Computed values

formula & system & method & remark & binding energy Eb of the oxygen 1s level with respect to the vacuum level of the surface without adsorbates (calibrated to one measured line) [eV] & ΔBE(O 1s) vs. the substrate peak [eV] \\
\hline
bare monoclinic-phase HfO2 (-111) substrate & O atom (bonded to C, and to Hf of the surface; O-C 1.19 Å, O-surface Hf 2.32 Å) of intact adsorbed CoCp(CO)2, adsorbate coverage of 0.76 per nm² & PBEsol ΔSCF on r²SCAN+rVV10 geometries & its lab check passed, but had no case like this & 538.21 & 2.56 \\
(0001) face of wurtzite-structure ZnO after hydroxylation, carrying 5.6 OH bridges per nm² & O atom (in HO2; bonded to O, and to 2 Zn of the surface) of the adsorbed product of the step OH* + H2O2 → OOH* + H2O, adsorbate coverage of 0.92 per nm² & HSE06 ΔSCF on r²SCAN+rVV10 geometries & the slab has an unscreened polarization field; the slab's own field lowers the top's lines by roughly 0.2 eV against the substrate's; the product may have lower forms; less sure, as electrons probably drifted into a level that the hole pulls down & 534.76 & 1.65 \\